Computed values

Task: estimate the DD-r²SCANH+SOC result for Sc2PbZrO6 [R3].
Answer: calculated E$_{gap}$ 4.66 eV